Simulation summary

Task: estimate the PET-OMat-S+D3(BJ) (machine-learned potential) result for YInScAlN$_4$ (space group P2/m) (remark: doubtful: the cell and its end members may not have kept one structure).
Answer: energy of mixing from Y2ScAlN4 and In2ScAlN4 in the P2/m structure -38.22 meV/atom